V_O + 1H defect complex in a-InGaZnO$_4$ (270 K/ps quench); DD-PBE0 (remark: a learned potential made the glass; not checked against measurements; leaves out levels buried in the valence band; some of its traps are shallow in r2SCAN, and may ionise in a larger cell); σ(occupied KS defect level) over sites, q = -1: 0.51 eV
oxygen vacancy in amorphous indium–gallium oxide (In:Ga atomic ratio 1:5); HISS (remark: a learned potential made the glass; leaves out levels buried in the valence band); σ(occupied KS defect level) over sites, q = 0: 0.49 eV